Computed values

We ran DFT-PBEsol on a 2D form of Hf₂Zr₂Se₅S₃ (remark: doubtful: it includes the strain energy of another functional's geometry) and found that its E_mix (reference: HfZrSe₄ and HfZrS₄ sheets of the same type) is 1.168 meV atom⁻¹.